- trigonal Te, N in an interstitial position: HSE06 (remark: a lower state may be missing; this method missed its lab check) maximum stable charge state 0.00 e, lower end of the stable charge-state range -1 e
- bare Au(111), ordered monolayer of the thiol C18H38S (R-SH → RS* + ½ H2, R = octadecyl), 5.49 molecules per nm², 2 per cell: rev-vdW-DF2 (remark: not checked against measurements; without the metal adatoms that real thiolates bind; without the herringbone reconstruction) average reaction energy per adsorbate (uncoated surface and gas as reference, negative = favourable) -1.91 eV, area-normalized reaction energy with respect to the uncoated substrate and the vapor (negative values favorable) -10.5 eV/nm²
- carbon-doped GaAs (F-43m) with a dopant concentration of 8.1×10²⁰ atoms/cm³ (3.7% of the arsenic replaced), periodic charge-neutral doping, pristine r2SCAN lattice constants, SOC not included: HSE06 on r2SCAN geometries (remark: not checked against measurements) L-valley energy relative to the conduction band minimum in the undoped host 0.405 eV, change in L-valley energy upon doping, measured from the conduction band edge 0.169 eV
- surface reaction Rh(CH2CHCH2)(ads) → Rh(ads) + CH2CHCH2(ads) on Rh(111) (O precoverage 11.9 nm⁻²), cell cross-section 1.01 nm^2: harmonic transition-state theory on optB88-vdW//rev-vdW-DF2 (remark: the same calculation in rev-vdW-DF2 missed its lab check on clean surfaces' barriers; the layer rearranges into a higher form than its reference, and a lower one may exist; the barrier may be too high, as the path starts above the reactants' lowest state) decadic logarithm of the forward rate coefficient in s⁻¹ at 200 °C -10.8, decadic logarithm of the forward rate coefficient in s⁻¹ at 300 °C -6.7, decadic logarithm of the forward rate coefficient in s⁻¹ at 400 °C -3.8, log10 of the reverse rate constant in s⁻¹ at 300 °C, per site at unit coverages 1.4
- hydrogen interstitial (H_i) in a-In-Ga-Zn-O with In:Ga:Zn = 4:1:1, realization no. 2 of the 174-atom cell, electron chemical potential at the CBM, atomic reference ½H2: HISS (remark: a learned potential made the glass; the activation energy is too high, to judge by measurements; the highest saddle's energy is only estimated) E_form,min + E_mig (long-range), charge +1 0.42 eV
- amorphous Si3N4 with surface densities of 4.3 NH2 and 4.3 NH per nm², reaction [C5H7O2]* + HfCpCl3 → Cl* + [C5H7O2]Hf(C5H5)Cl2 (HfCpCl3 = trichloro(cyclopentadienyl)hafnium) at a full inhibitor layer of acetylacetone (enol) (bound by Hacac + NH2* → C5H7O2* + NH3; 3.4 per nm²), less one molecule per cell,, 1.16 nm² slab cell, gas phase at 10 Pa: transition-state theory on HSE06-D3(BJ)//r2SCAN+rVV10 (remark: not checked against measurements; its edge-sharing tetrahedra may be unusually reactive; one patch of a glass that a learned potential made; the slab has a lower form; with estimated vibrations) log10 of the net turnover frequency in s⁻¹ at 150 °C, neglecting competing reactions -20.2, log10 of the net turnover frequency in s⁻¹ at 250 °C, neglecting competing reactions -17.1, log10 of the net turnover frequency in s⁻¹ at 350 °C, neglecting competing reactions -14.9
- surface reaction CH3CC(O)CCHCHC_ads → CH2CC(O)CCHCHC_ads + H_ads on single-crystal Ir(111): harmonic transition-state theory on rev-vdW-DF2 (remark: this method missed its lab check on barriers) decadic logarithm of the forward rate coefficient in s⁻¹ at 200 °C 10.3, decadic logarithm of the forward rate coefficient in s⁻¹ at 300 °C 10.9, decadic logarithm of the forward rate coefficient in s⁻¹ at 400 °C 11.3, log10 of the reverse rate constant in s⁻¹ at 300 °C, per site at unit coverages 7.7
- H at the asymmetric 52.2° grain boundary (3 -4 0)/(2 -11 10) (Σ75) in fcc Cu, minimum-energy arrangement found, solute density 8.34 atoms nm⁻²: r²SCAN (remark: a lower structure may exist) smallest distance between an hydrogen atom and any copper atom 1.67 Å, ⟨q_Bader⟩ of solute H -0.30 e, mean Voronoi volume V_Vor per H impurity atom 7.8 Å^3